Simulation summary

ceria (CeO₂) [Fm3̄m], As_O center
functional: r2SCAN with HSE06 band edges
remark: a further charge may be stable; this method missed its lab check
highest stable charge: 7 e

cubic CaF₂ [Fm3̄m], Wᵢ center
functional: hybrid DFT (HSE06)
remark: a lower state may be missing; the guest may have taken a host atom's site; a further charge may be stable; the carriers may be the host's own; a charge may not be stable; this method missed its lab check
highest stable charge: 5 e

rhombohedral O₆Pb₂TiZr [R3m], H_O center, on the 9b site with 1 Ti + 1 Zr neighbours at a mean 2.05 Å
functional: r2SCAN with HSE06 band edges
remark: this method missed its lab check
highest stable charge: 1 e
lowest stable charge: -1 e

rutile O₂Sn, H_O center
functional: DD-RSH-CAM
remark: a further charge may be stable; this method missed its lab check
highest stable charge: 1 e
lowest stable charge: 0.00 e